Calculated properties

hexagonal Pb₃Zr₅ [P6₃/mcm], neutral Hᵢ defect, 32-atom cell | vdW-DF-C09 | density of states within about 0.4 eV of the Fermi level 0.766 states/eV per atom
Ti5Cu [Cmmm], Pt substituting for Cu, 1 in 6 | HSE03 | density of states within about 0.4 eV of the Fermi level 1.022 states/eV per atom
tetragonal N₂TiZr [P4mm] | DFT-LDA | density of states within about 0.4 eV of the Fermi level 0.401 states/eV per atom
tetragonal AuFe₂Hf₅ [I4/mcm] | mBEEF | density of states within about 0.4 eV of the Fermi level 0.824 states/eV per atom
trigonal Fe₂Si₃ [P3̄m1], Al_Fe defect, 1 in 18 | optB86b-vdW | density of states within about 0.4 eV of the Fermi level 0.531 states/eV per atom
YPdZnGe2 [I-4m2], Al substituting for Ge, 1 in 10 | rev-vdW-DF2 | density of states within about 0.4 eV of the Fermi level 0.238 states/eV per atom
FeNb₂S₆, P_S defect (site 1 of 3) in a sheet, 1 in 18 | GGA-PBEsol | density of states within about 0.4 eV of the Fermi level 0.434 states/eV per atom | spin polarisation near the Fermi level -21.10 % | net spin moment of the cell 5.538 μB | largest spin moment on one atom 2.185 μB
tetragonal CCoRhY₂ [P4/mmm] | MS1 | density of states within about 0.4 eV of the Fermi level 0.620 states/eV per atom
hexagonal Ba₅Ga₅Si [P6̄m2] | HSE | density of states within about 0.4 eV of the Fermi level 0.324 states/eV per atom
trigonal NbGe₂ (niobium digermanide) [P3₂12], Mn_Ge defect, 1 in 18 | HSE | density of states within about 0.4 eV of the Fermi level 0.276 states/eV per atom | spin polarisation near the Fermi level -4.23 % | net spin moment of the cell 4.113 μB | largest spin moment on one atom 4.214 μB
CuO₄Sn₃, As_O defect (next to 1 Cu) in a sheet, 6.25% As | r²SCAN | density of states within about 0.4 eV of the Fermi level 0.228 states/eV per atom
Nb2SSe3 [P-6m2], neutral N interstitial, 36-atom cell | DFT-LDA | density of states within about 0.4 eV of the Fermi level 0.620 states/eV per atom